With HSEsol, we obtain for Si2GeO6 (No. 21) a calculated band gap of 6.50 eV.

Calculations on TaTiGe2Si2 (No. 22) with PBEsol yield a density of states within about 0.4 eV of the Fermi level of 0.296 states/eV per atom.

With PBEsol, we obtain for a (10-10) slab of RuAl2 (No. 164) (19.8 Å slab) a mean distance to the nearest neighbour of 2.515 Å, a distance between the film's outermost nuclei of 18.69 Å and a shortest distance between two atoms of 2.462 Å.

Calculations on a film with its surfaces parallel to the (111) planes of PdCd3 (approximately 7 Å thick, with Al on the outermost Cd sites) with WC (remark: doubtful) yield a density of states within about 0.2 eV of the Fermi level of 0.453 states/eV per atom.

With vdW-DF-C09, we obtain for a neutral missing magnesium atom (v_Mg) in spinel MgRh2O4 (No. 227) (relative to the pure elements, supercell of 28 atoms) (remark: doubtful: it includes the strain energy of another functional's geometry) a defect formation energy of 5.08 eV.

With PW91, we obtain for a (110) slab of IrNi2Cu (No. 47) (8.4 Å slab) a work function of 5.01 eV.

With PBE+D3(BJ), we obtain for TiWMoReS8 (No. 25) a mean distance from Ti to its 6 nearest neighbours of 2.400 Å.

Calculations on Ga4AlPAs4 (No. 44) with MACE-MPA-0 (machine-learned potential) yield an elastic Debye temperature of 331.5 K.

Calculations on a (010) slab of TiMo (No. 65) (9.3 Å slab) with PBEsol (remark: doubtful: it includes the strain energy of another functional's geometry) yield a surface energy of 2.49 J/m².

With GLLB-SC, we obtain for MgZnSe2 (No. 186) a calculated band gap of 2.79 eV.

Calculations on a (010) slab of ZrNb2 (No. 69) (19.7 Å slab) with PBE yield a surface energy of 1.72 J/m².

With PBE, we obtain for TaNb3N4 (C2) a bulk modulus of 319 GPa.